{"compound": "LaAuPb", "space_group": "P63mc, #186", "system": "+1.5% shear, axes [1-100] and [0001]", "method": "PBE0", "calculated bandgap [eV]": 0.00}
{"compound": "Ga2Al2NP3", "space_group": "Cm, #8", "system": "(100) in-plane biaxial strain of -1%", "method": "LDA", "calculated bandgap [eV]": 0.19}
{"compound": "Be6CdHgS8", "space_group": "F-43m, #216", "method": "HSE06", "calculated bandgap [eV]": 3.63}
{"compound": "Ti5Ni3Pd3Al", "space_group": "Imm2", "system": "at 12 GPa", "method": "PBEsol", "calculated bandgap [eV]": 0.00}
{"compound": "Ti3RuCoCu", "space_group": "I4/mmm, #139", "system": "I4/mmm ordering, 80% unlike pairs", "method": "PBEsol", "calculated bandgap [eV]": 0.00}
{"compound": "C6H11Cl3O2", "space_group": "P21/c, #14", "system": "4 GPa", "method": "HSE06+D3", "calculated bandgap [eV]": 7.10}
{"compound": "Mo3VS2Se6", "space_group": "P3m1, #156", "system": "fixed Hf3VS2Se6 cell", "method": "rev-vdW-DF2", "calculated bandgap [eV]": 0.00}
{"compound": "C2N4O4Te3", "space_group": "C2/c, #15", "system": "1.5 GPa", "method": "MN12-SX", "calculated bandgap [eV]": 1.13}
{"compound": "C42F28", "space_group": "P-1, #2", "method": "r2SCANh", "calculated bandgap [eV]": 1.99}
{"compound": "C4H8N2O4", "space_group": "C2/m, #12", "system": "4 GPa", "method": "MN12-SX", "calculated bandgap [eV]": 4.56}
{"compound": "K2CrCl2Br2", "space_group": "I4/mmm, #139", "method": "TASK", "calculated bandgap [eV]": 0.00}
{"compound": "SrCaSn2O6", "space_group": "P4/mmm, #123", "system": "fixed BaCaSn2O6 cell", "method": "GW (G0W0 from HSE06)", "calculated bandgap [eV]": 3.76}